hydroxyl-covered monoclinic HfO$_2$(001) with a bridging OH density of 7.6 × 10¹⁴ cm⁻², Mo atom (in MoO2; bonded to 2 O, and to 3 O of the surface) of the adsorbed product of the step O-H* + O-MoO2Cl* → (O)2MoO2* + HCl (earlier: MoO2Cl2 binds at O-H and loses Cl as HCl), 0.95 nm⁻² coverage; PBEsol ΔSCF on r²SCAN+rVV10 geometries (remark: not checked against measurements; the product may have lower forms; less sure, as electrons probably drifted into a level that the hole pulls down; less sure for a transition metal in a compound); core-level Mo 3d5/2 binding-energy shift (relative to Mo bonded to 2 O and 2 Cl in gaseous MoO2Cl2): -2.20 eV